Rb4CsI5 [R-3m], (11-20) face, t_film = 7.8 Å
functional: hybrid DFT (HSE06)
ionization potential: 5.72 eV

CoKCl3, slab model of the (10-10) surface, around 12 Å in thickness, indices relative to the ordered structure's axes, outermost K exchanged for Cs
functional: DFT (r2SCAN)
ionization potential: 4.73 eV

RbPS3 [Immm], (110) surface, 21.4 Å film
functional: DFT (LDA)
ionization potential: 5.33 eV

Cs4HgP2 [R-3m], (11-20) surface, 12.2 Å film
functional: DFT (PBEsol)
ionization potential: 2.21 eV

PbMn2Cl6 [P-31m], (11-20) surface, 9.7 Å film
functional: r2SCAN+rVV10
ionization potential: 6.43 eV

Ca2GeS4 [Fddd], (010) face, t_film = 12.1 Å
functional: DFT (r2SCAN)
ionization potential: 6.32 eV

In3YLa2Te6 [C2/m], (010) face, t_film = 20.0 Å
functional: DFT (r2SCAN)
ionization potential: 3.64 eV

MnSrCs2Br6 [P-3m1], (10-10) face, t_film = 6.7 Å
functional: hybrid DFT (HSE06)
ionization potential: 6.14 eV

Al3InN2As2 [P3m1], (11-20) face, t_film = 9.1 Å
functional: hybrid DFT (HSE06)
ionization potential: 5.13 eV

BiAuO2, slab model of the (001) surface, around 12 Å in thickness, indices relative to the ordered structure's axes, outermost Bi exchanged for Sb
functional: PBEsol+D3(BJ)
ionization potential: 5.12 eV

HPbOI [C2/m], atomically thin sheet, 3 layers thick
functional: hybrid DFT (HSE06)
ionization potential: 6.25 eV

HgCaBr2 [R-3m], (11-20) face, t_film = 18.7 Å
functional: DFT (LDA)
remark: doubtful: the cells may differ in a second way, such as a distortion that only some of them made, so their differences needn't come from the stated change
ionization potential: 4.67 eV

CrNaF6 [Fm-3m], (001) face, t_film = 4.1 Å
functional: DFT (PBEsol)
ionization potential: 7.09 eV

LiK5Sb2 [R-3m], (10-10) face, t_film = 5.1 Å
functional: optB88-vdW
ionization potential: 1.32 eV

BiAgSr [F-43m], (110) face, t_film = 12.5 Å
functional: optB88-vdW
ionization potential: 3.82 eV

TaSr2RbO5 [Immm], (010) face, t_film = 12.5 Å
functional: EV93
ionization potential: 4.31 eV

CdO [P63/mmc], (10-10) surface, 10.0 Å film
functional: DFT (r2SCAN)
ionization potential: 5.28 eV

TaCuRb2S4 [Fddd], (100) face, t_film = 5.5 Å
functional: hybrid DFT (HSE06)
ionization potential: 4.69 eV

Al2Ga3SbN3As3 [P31m], (10-10) face, t_film = 5.1 Å
functional: DFT (r2SCAN)
ionization potential: 4.63 eV

AgLaOSe [P4/nmm], (100) face, t_film = 8.2 Å
functional: hybrid DFT (HSE06)
ionization potential: 4.13 eV

TiZr2HfS8 [P2], atomically thin sheet, 2 layers thick
functional: HSE06+D3
ionization potential: 6.86 eV

GaIn3PAs3 [P3m1], (11-20) face, t_film = 10.5 Å
functional: PBEsol+D3(BJ)
ionization potential: 5.03 eV

YLiS2 [I41/amd], (110) face, t_film = 9.5 Å
functional: WC
ionization potential: 4.52 eV

Sn2TiS6, vanadium replacing tin in a sheet, dopant: V, 25%
functional: DFT (r2SCAN)
ionization potential: 6.37 eV